Formula; Case; Functional; Remark; E(relaxed slab) + E(departed species at rest) − E(initial slab) − E(free projectile) [eV]
clean Si(100)-p(2×2) with buckled dimers; one impact of a neutral 50 eV Ne atom, 0° off normal, aimed 0.1 Å from the uppermost Si, initial line of flight 0.10 Å from top Si and 1.82 Å from Si at depth 1.4 Å, T_sub = 0 K; DFT (r2SCAN); "not checked against measurements; the pseudopotentials make the closest collision's repulsion too low; the slab is thin for this impact; not converged with the k-mesh; one trajectory, not a mean"; 9.60